Simulation summary

We ran r2SCAN on ZnCuTl2F6 (space group I4/mmm) and found that its net magnetization is 0.00 μ_B/atom.

We ran r2SCAN on ordered W0.5Mo0.5B (space group I41md) and found that its ε2 at 0.5 eV excluding the intraband (Drude) term is 85, its ε2 at 0.75 eV excluding the intraband (Drude) term is 60, its ε2 at 1 eV excluding the intraband (Drude) term is 50, its ε2 at 1.25 eV excluding the intraband (Drude) term is 42, its ε2 at 1.5 eV excluding the intraband (Drude) term is 34 and its ε2 at 2 eV excluding the intraband (Drude) term is 31.